KLaPdO<sub>3</sub> (#12), temperature: 300
functional: Boltzmann equation in r2SCAN
average lattice thermal conductivity at 300 K from the Boltzmann transport equation with r2SCAN: 3.66 W/mK

Tc<sub>4</sub>Rh<sub>3</sub>B<sub>4</sub> (#69)
functional: r2SCAN
mass per unit volume: 9.88 g/cm^3
formation energy ΔE<sub>cp</sub> relative to the most competing phases: 239 meV/atom
cohesive energy: 6.15 eV atom⁻¹
Fermi-level density of states: 0.65 per eV per atom

Pt<sub>3</sub>Pb<sub>2</sub>Te<sub>2</sub> (#164)
functional: r2SCAN+rVV10, from the optical spectrum
ħω_p (Drude): 5.05 eV

ZrNiAl5 (P4/mmm)
functional: r2SCAN
mass per unit volume: 4.20 g/cm^3
formation energy ΔE<sub>cp</sub> relative to the most competing phases: 21 meV/atom
cohesive energy: 4.55 eV atom⁻¹
Fermi-level density of states: 0.31 per eV per atom

SrAg<sub>2</sub>Bi<sub>2</sub> (#129)
functional: r2SCAN, from the Fermi surface
average plasma frequency: 4.12 eV

InGaTe<sub>2</sub> (#160)
functional: r2SCAN
mass per unit volume: 5.16 g/cm^3
formation energy ΔE<sub>cp</sub> relative to the most competing phases: 169 meV/atom
cohesive energy: 2.74 eV atom⁻¹

TlScO<sub>2</sub> (#166)
functional: r2SCAN
cell volume per atom: 15 A^3/atom

DySc(BO3)2 (C2)
functional: r2SCAN
remark: 4f moments left out
net magnetic moment μ: 0.0 μB per atom